DFT results

Formula & Space group & Theory & Volume per atom [Å^3/atom] \\
\hline
MnPuSe3Tl & Cmcm & r2SCAN+rVV10 & 28 \\
CsNBr & P-3m1 & r2SCAN+rVV10 & 39 \\
As2Ba6NO & P2_1/c & r2SCAN+rVV10 & 30 \\
As3Ba2La4O2 & I4/mmm & r2SCAN+rVV10 & 27 \\
S3SnSr & Cmcm & r2SCAN meta-GGA & 23 \\
Ho3Li4S8Y & R-3m & r2SCAN meta-GGA & 20 \\
Ga3MgRh4 & R-3m & r2SCAN meta-GGA & 14 \\
BaPuTiO6 & P-31c & r2SCAN meta-GGA & 16 \\
C2CrGa2Ta3 & P3m1 & r2SCAN meta-GGA & 14 \\
Au2CaMg & P4/mmm & r2SCAN meta-GGA & 21 \\
Ga2MgPtSr & Imm2 & r2SCAN meta-GGA & 21 \\
Ni4PdPt & C2/m & r2SCAN meta-GGA & 12 \\